Computed values

compound  symmetry  case  theory  result
monoclinic Ta4MoRuC2N4  Cm  +1.5% biaxial strain in the (001) plane, other dimensions held  r2SCAN  average nearest-neighbor distance 2.054 Å; shortest Ru–neighbor distance in the first coordination shell 2.055 Å; longest Ru–X distance (X = first-shell neighbor) 2.617 Å
monoclinic Co3CuSe4S4  C2/m  +4.5% shear strain between [010] and [100]  r2SCAN  average nearest-neighbor distance 2.275 Å; shortest Cu–neighbor distance in the first coordination shell 2.259 Å; longest Cu–X distance (X = first-shell neighbor) 2.262 Å
tetragonal Sr2ScTaO6  P4/mmm  +1.5% uniaxial strain along [001], other dimensions held  r2SCAN  average nearest-neighbor distance 2.144 Å; shortest Ta–neighbor distance in the first coordination shell 1.958 Å; longest Ta–X distance (X = first-shell neighbor) 2.023 Å
tetragonal Cu3CS4  I-42m  +1% uniaxial strain along [001], other dimensions held  r2SCAN  average nearest-neighbor distance 2.018 Å; shortest S–neighbor distance in the first coordination shell 1.865 Å; longest S–X distance (X = first-shell neighbor) 1.865 Å
orthorhombic Ni2Cu3  Immm  +2% biaxial strain in the (100) plane, other dimensions held  PBEsol  average nearest-neighbor distance 2.478 Å; shortest Ni–neighbor distance in the first coordination shell 2.478 Å; longest Ni–X distance (X = first-shell neighbor) 2.565 Å
monoclinic Sc6Zr3SO2  C2/m  +2.25% shear strain between [001] and [010]  r2SCAN  average nearest-neighbor distance 2.267 Å; shortest O–neighbor distance in the first coordination shell 2.172 Å; longest O–X distance (X = first-shell neighbor) 2.485 Å
orthorhombic TiV2W  Immm  -3% biaxial strain in the (100) plane, other dimensions held  r2SCAN  average nearest-neighbor distance 2.565 Å; shortest Ti–neighbor distance in the first coordination shell 2.647 Å; longest Ti–X distance (X = first-shell neighbor) 3.098 Å
orthorhombic Cs2SnF2Br2Cl2  Fmmm  on the lattice of Cs2GeF2Br2Cl2  HSE06  average nearest-neighbor distance 2.591 Å; average Sn-site bond length (2 nearest neighbors) 1.983 Å
Cd2SnGeAs4  I-42m  +1.5% shear strain between [110] and [001]  r2SCAN  average nearest-neighbor distance 2.529 Å; shortest As–neighbor distance in the first coordination shell 2.461 Å; longest As–X distance (X = first-shell neighbor) 2.670 Å
monoclinic ordered GaP0.25As0.25Sb0.5  Cm  +6.75% shear strain between [001] and [010]  r2SCAN  average nearest-neighbor distance 2.452 Å; shortest P–neighbor distance in the first coordination shell 2.358 Å; longest P–X distance (X = first-shell neighbor) 2.519 Å
rhombohedral ordered Cd0.375Zn0.625Se0.5Te0.5  R3m  -2.25% uniaxial strain along [0001], other dimensions held  r2SCAN  average nearest-neighbor distance 2.552 Å; shortest Te–neighbor distance in the first coordination shell 2.596 Å; longest Te–X distance (X = first-shell neighbor) 2.789 Å
tetragonal Fe5BGe2  I4/mcm  +3% biaxial strain in the (100) plane, other dimensions held  PBEsol  average nearest-neighbor distance 2.246 Å; shortest Fe–neighbor distance in the first coordination shell 2.176 Å; longest Fe–X distance (X = first-shell neighbor) 2.404 Å